{"compound": "Hf3VO8", "space_group": "No. 12", "system": "neutral vacant O site (site 3 of 3), 36-atom supercell, elemental reference states", "method": "PBEsol", "defect formation energy [eV]": 5.05}
{"compound": "UAuCu4", "space_group": "No. 216", "system": "neutral Cu on the U site, 24-atom supercell, elemental reference states", "method": "PBEsol", "remark": "not the ground state", "defect formation energy [eV]": 0.79}
{"compound": "ordered Cs0.5K0.5MgSb", "space_group": "No. 99", "system": "neutral vacant Cs site, 24-atom supercell, elemental reference states", "method": "PBEsol", "defect formation energy [eV]": 1.96}
{"compound": "AuCu3-type PuAl3", "system": "neutral vacant Pu site, in the plutonium-rich limit, using a cell of 32 atoms", "method": "PBEsol", "remark": "not the ground state", "defect formation energy [eV]": 2.72}
{"compound": "CuInAl4O8", "space_group": "No. 216", "system": "neutral In on the Al site, 56-atom supercell, elemental reference states", "method": "PBEsol", "defect formation energy [eV]": 4.18}
{"compound": "In2Ga6N7Sb", "space_group": "Pm", "system": "neutral Ga-on-In antisite (2-fold site), 32-atom cell, from the pure elements", "method": "r2SCAN", "defect formation energy [eV]": -0.23}
{"compound": "ordered LaPd2Ga0.5Al1.5", "space_group": "No. 21", "system": "neutral vacant Pd site (site 1 of 3), 30-atom supercell, elemental reference states", "method": "r2SCAN", "defect formation energy [eV]": 1.79}
{"compound": "InGa5AlSb7", "space_group": "Cm", "system": "neutral Sb vacancy (site 7 of 7), 42-atom cell, from the pure elements", "method": "PBEsol", "remark": "doubtful", "defect formation energy [eV]": 2.68}
{"compound": "Ca2MgAu", "space_group": "No. 123", "system": "neutral Ca on the Mg site, 32-atom supercell, elemental reference states", "method": "PBEsol", "defect formation energy [eV]": 0.32}
{"compound": "Ca2Pd4InSb3", "space_group": "No. 115", "system": "neutral Ca on the Pd site (site 2 of 3), 30-atom supercell, elemental reference states", "method": "r²SCAN+SOC", "remark": "doubtful: it includes the strain energy of another functional's geometry", "defect formation energy [eV]": 0.25}
{"compound": "NbSiC2", "space_group": "No. 31", "system": "neutral vacant Nb site, 32-atom supercell, elemental reference states", "method": "vdW-DF-C09", "remark": "doubtful: it includes the strain energy of another functional's geometry", "defect formation energy [eV]": 3.18}
{"compound": "CsSnFBr2", "space_group": "P-1", "system": "neutral Br interstitial, 30-atom cell, from the pure elements", "method": "r2SCAN", "defect formation energy [eV]": 0.83}
{"compound": "ordered Si3.5Ge2.5C", "space_group": "No. 5", "system": "neutral vacant C site, 56-atom supercell, elemental reference states", "method": "vdW-DF2", "remark": "doubtful: it includes the strain energy of another functional's geometry", "defect formation energy [eV]": 1.94}
{"compound": "BaIrRhP2", "space_group": "No. 119", "system": "neutral vacant Ba site, 25-atom supercell, elemental reference states", "method": "PBEsol", "defect formation energy [eV]": 2.55}
{"compound": "La4Y2O9", "space_group": "Cm", "system": "neutral O vacancy (site 9 of 9), 30-atom cell, from the pure elements", "method": "PBEsol", "defect formation energy [eV]": 6.28}
{"compound": "ordered Sc0.5In0.375Al0.125N", "space_group": "No. 6", "system": "neutral N self-interstitial, 32-atom supercell, elemental reference states", "method": "r²SCAN+SOC", "remark": "doubtful: it includes the strain energy of another functional's geometry", "defect formation energy [eV]": 3.19}
{"compound": "In5GaP6", "space_group": "No. 156", "system": "neutral vacant In site (site 3 of 5), 36-atom supercell, elemental reference states", "method": "PET-OMat-S+D3(BJ) (machine-learned potential)", "defect formation energy [eV]": 4.06}
{"compound": "Ni4AuZn3", "space_group": "No. 51", "system": "neutral Ni on the Zn site (site 3 of 3), 32-atom supercell, elemental reference states", "method": "OFR2", "remark": "doubtful: it includes the strain energy of another functional's geometry", "defect formation energy [eV]": 0.70}
{"compound": "ordered CdSnAs0.5Sb1.5", "space_group": "No. 5", "system": "neutral He interstitial, 32-atom supercell, elemental reference states", "method": "PBEsol", "defect formation energy [eV]": 0.40}
{"compound": "ReSeTe", "system": "neutral Te-on-Se antisite (site 2 of 2) in a sheet, 36-atom cell, from the pure elements", "method": "r2SCAN", "defect formation energy [eV]": 0.52}
{"compound": "In6TeS2Se3", "space_group": "No. 8", "system": "neutral vacant S site (site 2 of 2), 36-atom supercell, elemental reference states", "method": "LDA", "remark": "doubtful: it includes the strain energy of another functional's geometry", "defect formation energy [eV]": 2.74}
{"compound": "ordered TiSnS2.5Se1.5", "space_group": "No. 8", "system": "neutral vacant S site (site 3 of 4), 24-atom supercell, elemental reference states", "method": "LDA", "remark": "doubtful: it includes the strain energy of another functional's geometry", "defect formation energy [eV]": 0.95}
{"compound": "TiCu6Al6", "space_group": "No. 12", "system": "neutral Cu on the Al site (site 1 of 3), 26-atom supercell, elemental reference states", "method": "HSE06", "remark": "doubtful: it includes the strain energy of another functional's geometry", "defect formation energy [eV]": 0.71}
{"compound": "MgAuCu2", "space_group": "P4/mmm", "system": "neutral Cu vacancy, 32-atom cell, from the pure elements", "method": "PET-MAD-S 1.6 (machine-learned potential)", "defect formation energy [eV]": 0.51}
{"compound": "Mg3Ag3Sn", "space_group": "No. 176", "system": "neutral vacant Sn site, 28-atom supercell, elemental reference states", "method": "r²SCAN+SOC", "remark": "doubtful: it includes the strain energy of another functional's geometry", "defect formation energy [eV]": 1.21}
{"compound": "HfZr2Pd", "space_group": "No. 123", "system": "neutral vacant Hf site, 32-atom supercell, elemental reference states", "method": "PBEsol", "defect formation energy [eV]": 2.86}
{"compound": "ordered In0.75Al0.25Sb", "space_group": "No. 6", "system": "neutral In on the Al site, 32-atom supercell, elemental reference states", "method": "LDA", "remark": "doubtful: it includes the strain energy of another functional's geometry", "defect formation energy [eV]": -0.01}
{"compound": "Nb2RhAu2", "space_group": "Immm", "system": "neutral Rh vacancy, 35-atom cell, from the pure elements", "method": "r2SCAN", "defect formation energy [eV]": 3.43}
{"compound": "ordered GaP0.5As0.25Sb0.25", "space_group": "No. 6", "system": "neutral Ga on the P site (site 1 of 2), 32-atom supercell, elemental reference states", "method": "HSE06", "remark": "doubtful: it includes the strain energy of another functional's geometry", "defect formation energy [eV]": 2.17}
{"compound": "MgMnPd14", "space_group": "No. 123", "system": "neutral vacant Pd site (site 2 of 5), 32-atom supercell, elemental reference states", "method": "r2SCAN", "defect formation energy [eV]": 1.22}
{"compound": "TaTi4C5", "space_group": "No. 87", "system": "neutral vacant Ti site, 30-atom supercell, elemental reference states", "method": "r2SCAN", "defect formation energy [eV]": 8.26}
{"compound": "Ra2IrNiO6", "space_group": "No. 225", "system": "neutral Ni self-interstitial, 30-atom supercell, elemental reference states", "method": "PBEsol", "defect formation energy [eV]": 2.45}